First-principles data

monoclinic CoPtAl₂ intermetallic in P2₁, #4 by DFT-PBEsol -> N(E) within ~0.4 eV of E_F 0.642 states/eV per atom, spin polarization near the Fermi level -22.72 %, maximum spin magnetic moment on a single atom 0.526 μ_B
WSTe, isolated sheet, two layers, parallel, S over W by DFT-HSE06 (remark: doubtful) -> conduction band minimum below the vacuum level 2.93 eV
ordered AlTe₀.₅Se₀.₅, isolated sheet, two layers, parallel, Se over Te by PBE+D3(BJ) (remark: doubtful) -> conduction band minimum below the vacuum level 3.66 eV
monoclinic PdPt₃Si₂Ge₂ in Pm, #6, 1 + 1 superlattice by AM05 (remark: doubtful: it includes the strain energy of another functional's geometry) -> E_f -0.56 eV per atom
trigonal ordered WS₀.₅Se₁.₅ in P3m1, #156 by GFN1-xTB (tight binding) -> average volume per atom 18.3 Å^3/atom
trigonal ordered In₀.₅Ga₀.₅Sb in P3m1, #156, 2 + 2 superlattice by PET-OMat-S (machine-learned potential) -> average volume per atom 33.3 Å^3/atom
monoclinic CuCoNiGe₂ (copper cobalt nickel germanide) in Pm, #6, 2 + 2 superlattice by SevenNet-l3i5 (machine-learned potential) -> E_f -0.24 eV per atom
trigonal Cu₂InGaO₄ (copper indium gallium oxide) in P-3m1, #164, 1 + 1 superlattice by MACE-MPA-0 (machine-learned potential) -> Debye temperature from elastic wave velocities 384.4 K
MoS₂ (molybdenum(IV) sulfide), isolated sheet by DFT (LDA) -> ionization potential 6.04 eV
Sb₂Se₂Te, isolated sheet by SCAN (remark: doubtful: it includes the strain energy of another functional's geometry) -> E_f -0.14 eV per atom
monoclinic In₂AlGaAs₄ (indium aluminum gallium arsenide) in Pm, #6, 2 + 2 superlattice by DFT-PBEsol -> mean separation ⟨d⟩ between gallium and its 4 closest neighbors 2.467 angstrom, mean separation ⟨d⟩ between aluminum and its 4 closest neighbors 2.465 angstrom
trigonal Mg₆O₄SeS in P-3m1, #164, 1 + 1 superlattice by DFT-PBE (remark: doubtful: it includes the strain energy of another functional's geometry) -> E_f -2.00 eV per atom